At the r²SCAN level, Ge2N [#9] shows a calculated smallest direct gap of 1.15 eV.
At the HSE06 level, TcPbO3 [#167] shows a calculated smallest direct gap of 2.59 eV.
According to r2SCANh, Li2B3O4N [#36] has a calculated smallest direct gap of 8.18 eV, a ρ_calc of 3.11 g/cc and an energy above the lowest-energy combination of other phases of 83 meV/atom.
At the HSE06 level, CrSbS3 [#62] shows a calculated smallest direct gap of 2.16 eV.
According to r2SCAN+rVV10, HfSc2MnSe6 [#146] has a calculated smallest direct gap of 1.14 eV.
According to r²SCAN, CdKAs [#62] has a calculated smallest direct gap of 0.15 eV.
At the r²SCAN level, Ta3HfMg4O10 [#2] (no spin) shows a calculated smallest direct gap of 1.59 eV.
According to HSE06, KPF6 [#148] has a calculated smallest direct gap of 10.08 eV.
According to r²SCAN, Ca2PtGeP4 [P-1] has a calculated smallest direct gap of 0.44 eV.
According to HSE06, Fe2CuTlSe2S2 [#37] has a calculated smallest direct gap of 1.95 eV and a calculated electronic band gap Eg with SOC included of 1.74 eV.
At the HSE06 level, MoSc2O5 [#14] shows a calculated smallest direct gap of 0.53 eV and a ρ_calc of 4.91 g/cc.
According to HSE06, CuBa2Se3 [#14] has a calculated smallest direct gap of 1.98 eV and a ρ_calc of 5.29 g/cc.